DFT results

hexagonal BN, O-Mg pair (O(N)–Mg(B)), at the measured lattice, charge +1, spin 1/2, about Cs symmetry, nucleus: N with 2 B at 1.42 to 1.43 Å and 1 Mg at 1.95 Å, with the most spin, mean of 2 alike by HSE06 → isotropic ¹⁴N hyperfine coupling a 43.3 MHz, axial ¹⁴N hyperfine coupling b (A∥ = a + 2b) 21.3 MHz, quadrupole coupling eQVzz/h of ¹⁴N 1.99 MHz, field-gradient asymmetry η 0.59, net spin on the atom (in its Voronoi cell) 0.407 electrons, net s spin on the atom (in its PAW sphere) 0.021 electrons
orthorhombic Si2N2O [Cmc21], substitutional Cr on the Si site, charge -1, spin 3/2, about C1 symmetry, nucleus: N with 2 Si at 1.67 to 1.68 Å and 1 Cr at 1.91 Å, 1.91 Å from the atom with the most spin by PBEsol on HSE06 geometries → isotropic ¹⁴N hyperfine coupling a -4.34 MHz, axial ¹⁴N hyperfine coupling b (A∥ = a + 2b) 0.60 MHz, quadrupole coupling eQVzz/h of ¹⁴N -1.65 MHz, net spin on the atom (in its Voronoi cell) 0.043 electrons
wurtzite AlN [P63mc], O-Li pair (O(N)–Li(Al)), charge 0, spin 1/2, about Cs symmetry, nucleus: N with 3 Al at 1.89 Å and 1 Li at 2.35 Å, with the most spin by PBEsol on HSE06 geometries → isotropic ¹⁴N hyperfine coupling a 13.0 MHz, axial ¹⁴N hyperfine coupling b (A∥ = a + 2b) 24.5 MHz, quadrupole coupling eQVzz/h of ¹⁴N 3.77 MHz, net spin on the atom (in its Voronoi cell) 0.530 electrons
wurtzite GaN [P63mc], Rh on Ga's site, charge 0, spin 1, about C3v symmetry, nucleus: N with 3 Ga at 1.92 to 1.95 Å and 1 Rh at 2.07 Å, 2.07 Å from the atom with the most spin, mean of 3 alike by HSE06 → isotropic ¹⁴N hyperfine coupling a 12.8 MHz, axial ¹⁴N hyperfine coupling b (A∥ = a + 2b) 3.36 MHz, quadrupole coupling eQVzz/h of ¹⁴N 0.51 MHz, field-gradient asymmetry η 0.06, net spin on the atom (in its Voronoi cell) 0.182 electrons, net s spin on the atom (in its PAW sphere) 0.010 electrons
beta-Si3N4, substitutional Tc on the Si site, charge +2, spin 1/2, about Cs symmetry, nucleus: N with 2 Si at 1.79 Å and 1 Tc at 1.85 Å, 1.85 Å from the atom with the most spin by r2SCAN on HSE06 geometries (remark: in a test radical the isotropic part was over 25% off the all-electron value) → isotropic ¹⁴N hyperfine coupling a 10.9 MHz, axial ¹⁴N hyperfine coupling b (A∥ = a + 2b) 10.3 MHz
cubic Y2O3 [Ia-3], N-N pair (N(O)–N(O)), charge +3, spin 1/2, about C1 symmetry, nucleus: N with 1 N at 1.18 Å and 3 Y at 2.42 to 2.95 Å, part of the defect and with the most spin by DD-PBE0 on HSE06 geometries → isotropic ¹⁴N hyperfine coupling a 8.92 MHz, axial ¹⁴N hyperfine coupling b (A∥ = a + 2b) 24.1 MHz, quadrupole coupling eQVzz/h of ¹⁴N 5.35 MHz, net spin on the atom (in its Voronoi cell) 0.436 electrons